Nb3Al (Pm-3n), free-standing 1.01 nm thick (110) film, 11 atomic layers, both faces Nb-terminated and cut 0.92 Å above the next Al layer
functional: RPBE on rescaled r2SCAN geometries
remark: functionals differ widely on its moments
N(EF): 1.57 states/(eV atom)

hexagonal Ru (P6_3/mmc), random substitution of ruthenium by niobium, 6.2 defects per 100 lattice sites
functional: LDA on PBEsol geometries
N(EF): 0.80 states/(eV atom)

cubic CoSi (P2_13), freestanding 1.77-nm-thick (111)-oriented thin film, 28 atomic planes, top and bottom surfaces differ, upper one terminated by Co and cut 0.71 Å above the nearest underlying Si plane
functional: r2SCAN
remark: magnetic here, unlike the bulk, perhaps spuriously; functionals differ widely on its moments
N(EF): 0.159 states/(eV atom)

orthorhombic TiSi2 (Cmcm), freestanding 1.47-nm-diameter nanowire oriented along the [100] direction, 42 atoms per unit cell, composition Ti14Si28
functional: PBEsol on rescaled r2SCAN geometries
remark: functionals differ widely on its moments; its moments gain little, and may vanish with more k-points
N(EF): 0.585 states/(eV atom)